Simulation summary

compound; space group; method; result
V2AuN; R-3m, No. 166; DFT (r2SCAN); "avg. Bader vol. (V) 9.3 Å3; avg. Bader vol. (Au) 21.0 Å3; avg. Bader vol. (N) 9.8 Å3"
Sc2V4Cu3C3; C2/c, No. 15; DFT (r2SCAN); "avg. Bader vol. (Sc) 10.5 Å3; avg. Bader vol. (V) 9.7 Å3; avg. Bader vol. (Cu) 17.4 Å3; avg. Bader vol. (C) 11.8 Å3"